Computed values

## bare Cu(100), ordered monolayer of the thiol C12H26S (R-SH → RS* + ½ H2, R = dodecyl), 4.51 molecules per nm², 2 per cell
BEEF-vdW on rev-vdW-DF2 geometries results
remark: not checked against measurements
substrate work function before coating: 4.73 eV